Calculated properties

We ran r2SCAN+rVV10 on rhombohedral RbCeS2 (rubidium cerium sulfide) (R-3m) and found that its mean Bader basin volume (Rb) is 28.2 Å³, its mean Bader basin volume (Ce) is 20.8 Å³ and its mean Bader basin volume (S) is 34.7 Å³. When monoclinic BFSe (C2/m) is calculated with r2SCAN+rVV10, the mean Bader basin volume (B) is 4.7 Å³, the mean Bader basin volume (Se) is 27.9 Å³ and the mean Bader basin volume (F) is 16.2 Å³. We ran r2SCAN meta-GGA on cubic Y3InC (yttrium indium carbide) (Pm-3m) and found that its mean Bader basin volume (Y) is 17.4 Å³, its mean Bader basin volume (In) is 47.1 Å³ and its mean Bader basin volume (C) is 19.9 Å³. When orthorhombic Nb3Mn4B7 (niobium manganese boride) (Cmcm) is calculated with r2SCAN meta-GGA, the mean Bader basin volume (Nb) is 11.9 Å³, the mean Bader basin volume (Mn) is 9.7 Å³ and the mean Bader basin volume (B) is 8.6 Å³. We ran r2SCAN meta-GGA on MgAl2GeO6 (C2/c) and found that its mean Bader basin volume (Mg) is 5.3 Å³, its mean Bader basin volume (Al) is 3.3 Å³, its mean Bader basin volume (Ge) is 8.1 Å³ and its mean Bader basin volume (O) is 15.3 Å³. We ran r2SCAN meta-GGA on rhombohedral Ir (R-3m) and found that its mean Bader basin volume (Ir) is 14.8 Å³. When monoclinic La4CoCl5 (lanthanum cobalt chloride) (C2/m) is calculated with r2SCAN+rVV10, the mean Bader basin volume (La) is 24.2 Å³, the mean Bader basin volume (Co) is 27.9 Å³ and the mean Bader basin volume (Cl) is 26.5 Å³. We ran r2SCAN meta-GGA on CaTa2O3(PO4)2 (C2/c) and found that its mean Bader basin volume (Ca) is 11.7 Å³, its mean Bader basin volume (Ta) is 9.0 Å³, its mean Bader basin volume (P) is 2.8 Å³ and its mean Bader basin volume (O) is 15.6 Å³. When orthorhombic AgCuCo2F8 (silver copper cobalt fluoride) (Cmmm) is calculated with r2SCAN+U, the mean Bader basin volume (Ag) is 16.0 Å³, the mean Bader basin volume (Cu) is 8.1 Å³, the mean Bader basin volume (Co) is 9.5 Å³ and the mean Bader basin volume (F) is 13.0 Å³. We ran r2SCAN meta-GGA on tetragonal intermetallic Pt2ZnAl (I4/mmm) and found that its mean Bader basin volume (Pt) is 20.7 Å³, its mean Bader basin volume (Zn) is 10.2 Å³ and its mean Bader basin volume (Al) is 5.2 Å³. When trigonal Br6KNaTe (P312) is calculated with r2SCAN+rVV10, the mean Bader basin volume (K) is 22.3 Å³, the mean Bader basin volume (Na) is 9.3 Å³, the mean Bader basin volume (Te) is 19.7 Å³ and the mean Bader basin volume (Br) is 42.5 Å³. We ran r2SCAN meta-GGA on orthorhombic TiCrB4 (titanium chromium boride) (Immm) and found that its mean Bader basin volume (Ti) is 8.0 Å³, its mean Bader basin volume (Cr) is 8.7 Å³ and its mean Bader basin volume (B) is 8.1 Å³. When orthorhombic intermetallic Sr2FeIr2 (Immm) is calculated with r2SCAN meta-GGA, the mean Bader basin volume (Sr) is 18.8 Å³, the mean Bader basin volume (Fe) is 18.4 Å³ and the mean Bader basin volume (Ir) is 27.9 Å³. We ran r2SCAN meta-GGA on Sc6PS4 (Cmcm) and found that its mean Bader basin volume (Sc) is 12.1 Å³, its mean Bader basin volume (P) is 30.4 Å³ and its mean Bader basin volume (S) is 24.4 Å³. We ran r2SCAN+rVV10 on C20H36I2N4NiO2 (P-1) and found that its mean Bader basin volume (N) is 10.8 Å³, its mean Bader basin volume (H) is 6.7 Å³, its mean Bader basin volume (Ni) is 14.1 Å³, its mean Bader basin volume (C) is 8.7 Å³, its mean Bader basin volume (O) is 13.5 Å³ and its mean Bader basin volume (I) is 47.6 Å³. We ran r2SCAN meta-GGA on tetragonal As2Ba2O2Zn3 (I4/mmm) and found that its mean Bader basin volume (Ba) is 23.8 Å³, its mean Bader basin volume (Zn) is 13.6 Å³, its mean Bader basin volume (As) is 28.8 Å³ and its mean Bader basin volume (O) is 13.6 Å³.